Computed values

the Cr3GeN (100) surface [P-42_1m, No. 113] (terminated by Cr over CrGeN) was studied in r2SCAN meta-GGA, where its surface energy equals 1.56 J/m².
The (20-1) surface of Tl2Cu2Hf3Se8 [C2/m] (ending in Tl over Se) was studied in r2SCAN+rVV10, where its surface energy equals 0.34 J/m².
Within r2SCAN+rVV10, the (110) surface of TeSe [I4/mmm] (ending in TeSe over TeSe) is found to have a surface energy of 0.32 J/m².
Within r2SCAN meta-GGA, the CGa6Ta10 (10-10) surface [P-31m, No. 162] (terminated by 2 Ga over 2 Ta) is found to have a surface energy of 2.32 J/m².
The (100) surface of Rh2MoO6 [P42/mnm] (ending in 3 O over Rh2Mo) was studied in r2SCAN meta-GGA, where its surface energy equals 1.41 J/m².
the B2FeInO6 (2-1-16) surface [R-3, No. 148] (terminated by O over B, O, O, O, FeIn and O) was studied in r2SCAN+U, where its surface energy equals 1.18 J/m².
the AlB2-type holmium diboride (0001) surface (terminated by a half-occupied layer of Ho over 2 B) was studied in r2SCAN meta-GGA, where its surface energy equals 2.90 J/m².
Within r2SCAN meta-GGA, the AuLi3 (100) surface [Fm-3m, No. 225] (terminated by a half-occupied layer of Li over LiAu) is found to have a surface energy of 0.66 J/m².
The (01-12) surface of MnPSe3 [R-3] (ending in half a plane of Se over Mn, 2 Se and P) was studied in r2SCAN+rVV10, where its surface energy equals 0.44 J/m².
Within r2SCAN meta-GGA, the BaCu2O4Sr (110) surface [Amm2, No. 38] (terminated by BaCu2O4Sr over BaCu2O4Sr) is found to have a surface energy of 0.64 J/m².
Within r2SCAN meta-GGA, the Ca2O4Zr (110) surface [Pbam, No. 55] (terminated by Ca over O) is found to have a surface energy of 1.35 J/m².
the S2SiY3 (001) surface [Immm, No. 71] (terminated by YS over YSi) was studied in r2SCAN meta-GGA, where its surface energy equals 1.05 J/m².
Within r2SCAN+U, the Ba3MnO9Sb2 (001) surface [C2/c, No. 15] (terminated by a half-occupied layer of Mn over O) is found to have a surface energy of 1.01 J/m².
Within r2SCAN meta-GGA, the AlCOY (10-10) surface [P6_3mc, No. 186] (terminated by a half-occupied layer of Al2O2 over YC) is found to have a surface energy of 1.34 J/m².
Within r2SCAN meta-GGA, the (11-22) surface of BaSi4O9 [P-6c2] (ending in O over 2 O, SiO, O, O and Si) is found to have a surface energy of 1.06 J/m².
Within r2SCAN meta-GGA, the Li3Pd (100) surface [Fm-3m, No. 225] (terminated by a half-occupied layer of Li over LiPd) is found to have a surface energy of 0.71 J/m².
the InO9Ta3 (10-2) surface [P2_1/m, No. 11] (terminated by 2 O over 2 O and O) was studied in r2SCAN meta-GGA, where its surface energy equals 0.83 J/m².
Within r2SCAN meta-GGA, the CN2Zr3 (10-12) surface [P-3m1, No. 164] (terminated by CN2Zr3 over CN2Zr3) is found to have a surface energy of 1.64 J/m².
Within r2SCAN+U, the (110) surface of V(PO4)F [C2/c] (ending in half a plane of V over O) is found to have a surface energy of 0.93 J/m².
Within r2SCAN meta-GGA, the Mo3NaSe3 (11-20) surface [P6_3/m, No. 176] (terminated by Se (out of MoSe) over Se, Mo (out of MoSe) and Mo) is found to have a surface energy of 0.20 J/m².
Within r2SCAN meta-GGA, the Ni2P4Sr (111) surface [Fddd, No. 70] (terminated by Sr over 2 P) is found to have a surface energy of 0.88 J/m².
the Ca2INaO6 (011) surface [P2_1/c, No. 14] (terminated by a half-occupied layer of Na over O) was studied in r2SCAN meta-GGA, where its surface energy equals 0.85 J/m².
Within r2SCAN meta-GGA, the CuGeHf (001) surface [Pnma, No. 62] (terminated by Cu over Ge) is found to have a surface energy of 1.77 J/m².
The (100) surface of LiSrBO3 [P21/c] (ending in O over Li) was studied in r2SCAN meta-GGA, where its surface energy equals 0.83 J/m².